rhombohedral In2Ta2NbS6 (space group R32, no. 155) was studied in r2SCAN, where its formation enthalpy equals -1.09 eV atom⁻¹. monoclinic ordered CuSe1.5S0.5 (space group Pm, no. 6) was studied in r2SCAN, where its elastic stiffness C11 equals 138 GPa, its elastic stiffness C12 equals 48.8 GPa, its elastic stiffness C13 equals 68.3 GPa, its elastic stiffness C22 equals 105 GPa, its elastic stiffness C23 equals 56.0 GPa and its elastic stiffness C33 equals 95.2 GPa. Within r2SCAN, orthorhombic MgPd2Ga (space group Cmcm, no. 63) is found to have an average net Bader charge per Mg atom of 1.61 e, an average net Bader charge per Pd atom of -1.00 e and an average net Bader charge per Ga atom of 0.39 e. Within r2SCAN+rVV10, orthorhombic Cs2LiTlBr5 (space group Cmc2_1, no. 36) is found to have a calculated E_gap of 0.00 eV. tetragonal Sc3MgCo2 (space group P4/mmm, no. 123) was studied in r2SCAN, where its color coordinate L* equals 75, its a* (CIELAB colour) equals 0.00, its color parameter b* equals -1 and its colour coordinate C* (CIELAB) equals 1. Within r2SCAN, ErIrGe (space group Pnma) is found to have an average imaginary part of the interband relative permittivity (800–2500 nm) of 22. Within r2SCAN, tetragonal Sc2Mg3AgAu2 (space group P-4m2, no. 115) is found to have an ε_1 at 633 nm of -3.6 and an imaginary dielectric function ε_2(633 nm) of 10. Within r2SCAN+rVV10, CsRbTl2Cl4 (space group P2/m) is found to have an effective hole mass parallel to b of 1.9 mₑ, a hole effective mass at 4° from [101] of 1.9 mₑ and a hole effective mass at 3° from [10−1] of 2.4 mₑ. Within r2SCAN+rVV10, orthorhombic Sr5Al2Sb6 (space group Pbam, no. 55) is found to have a formation enthalpy of -0.99 eV atom⁻¹. hexagonal Al(IO3)3 (space group P6_3, no. 173) was studied in r2SCAN, where its size of the I NMR quadrupolar coupling C_Q equals 938 MHz and its highest NQR transition frequency for I equals 278 MHz. Sr3BiFe2O9 (space group P-3m1) was studied in r2SCAN+U, where its formation enthalpy equals -2.17 eV atom⁻¹. monoclinic Sc3Ti2NbN6 (space group C2/m, no. 12) was studied in r2SCAN, where its wavelength at the reflectance minimum equals 420 nm and its reflectance at the dip equals 17 %. Sc4ZnIn3 (space group P4/mmm) was studied in r2SCAN, where its 3d-projected local density of states at the Fermi level per eV per scandium atom equals 0.69, its 3d-projected local density of states at the Fermi level per eV per zinc atom equals 0.008, its 5s-projected local density of states at the Fermi level per eV per indium atom equals 0.023 and its 5p-projected local density of states at the Fermi level per eV per indium atom equals 0.15. Within r2SCAN, SrYb2O4 (space group Pnma) is found to have an elastic stiffness C11 of 191 GPa, an elastic stiffness C12 of 73.8 GPa, an elastic stiffness C13 of 75.2 GPa, an elastic stiffness C22 of 293 GPa, an elastic stiffness C23 of 86.6 GPa and an elastic stiffness C33 of 241 GPa. CeO (space group Fm-3m) was studied in r2SCAN+U, where its average net Bader charge per Ce atom equals 1.47 e and its average net Bader charge per O atom equals -1.47 e. monoclinic La2Ir2Al3 (space group C2/m, no. 12) was studied in r2SCAN, where its ε_1 at 633 nm equals -1.4 and its imaginary dielectric function ε_2(633 nm) equals 15.